Calculated properties

r2SCAN gives the AlAg (100) surface [P4/nmm] (4.3 Å thin film) a mean nearest-neighbor separation of 2.767 Å, a slab thickness between the outermost nuclei of 2.803 Å and a minimum distance between any two atoms of 2.728 Å.

LDA gives Zr4GaC [P4/mcc] a density of states within about 0.4 eV of the Fermi energy of 0.886 states/eV per atom.